Computed values

Crystal; Symmetry; System; Theory; Remark; E_form [eV atom⁻¹]; experiment
TaNbC; P2/m; -; PBEsol; -; -0.6; -
cubic HfIn3N4; Pm-3m, cubic; -; SevenNet-l3i5 (machine-learned potential); -; -0.1; -
cubic BaZnFeH6; F-43m, cubic; -; LDA; -; -0.2; -
orthorhombic Ti2SiGe; Pmmm, orthorhombic; -; PBE; -; -0.5; -
HfMoN2; P-6m2; -; LDA; -; -1.3; -
trigonal Ge2SbScTe5; P3m1, trigonal; -; rev-vdW-DF2; -; -0.4; -
hexagonal Cu2SnAg; P-6m2, hexagonal; -; PBE; -; 0.2; -
trigonal Ba2SrNb3O9; P-3m1, trigonal; -; SevenNet-l3i5 (machine-learned potential); -; -2.8; -
orthorhombic Ge2ZrHfO6; Pmm2, orthorhombic; -; PBE; doubtful: it includes the strain energy of another functional's geometry; -2.3; -
monoclinic Ge3Sb2Se3Te3; C2/m, monoclinic; -; r2SCAN; doubtful: it includes the strain energy of another functional's geometry; 0.0; -
wurtzite silicon carbide; -; started as wurtzite; PET-OMat-S (machine-learned potential); -; -0.3; SiC (β, cubic, F-43m): formation enthalpy = -65.3 kJ/mol, or -0.338 eV/atom (298 K)
trigonal Ge2SbInTe5; P3m1, trigonal; P3m1 order with 10% unlike pairs; LDA; doubtful: it includes the strain energy of another functional's geometry; -0.1; -